Calculated properties

Compound & Symmetry & System & Theory & Remark & Result \\
\hline
orthorhombic yttrium monoaluminate(001) surface & - & 10.3 Å thick film & HSE06 & - & ionisation energy 7.00 eV \\
dibarium trisilicate(100) surface & P2$_{1}$/c, no. 14 & 12.4 Å thick film & HSEsol & - & EA 1.09 eV \\
AuAgCuIn$_{3}$(110) surface & C2/m, no. 12 & 4.7 Å thick film & PBEsol & doubtful & mean density of states in a window of roughly ±0.2 eV centred on E$_{F}$ 0.421 states/eV per atom \\
Sr6AlSb2 & P-62m & (10-10) surface, 22.4 Å film & r²SCAN & - & WF 2.65 eV \\
MgZnSn3O8 & Cm & neutral Zn-on-Sn antisite (site 2 of 2), 26-atom cell & LDA & - & total spin magnetic moment of the cell 2 Bohr magnetons; max. atomic spin moment m$_{s}$ 0.376 Bohr magnetons \\
CoPd$_{3}$Ni$_{4}$(100) surface & I4/mmm, no. 139 & 9.2 Å thick film & EAM (force field) & - & surface energy 1.70 J/m2 \\
FeRu$_{3}$Ga$_{4}$ & P4/mmm, no. 123 & - & BEEF-vdW & - & mean density of states in a window of roughly ±0.4 eV centred on E$_{F}$ 0.820 states/eV per atom; spin polarization ratio near the Fermi energy -28.80 %; max. atomic spin moment m$_{s}$ 2.019 Bohr magnetons \\
RhPtPd$_{2}$Ga$_{2}$(110) surface & Pmc2$_{1}$, no. 26 & 3.6 Å thick film & PBEsol & - & WF 4.85 eV \\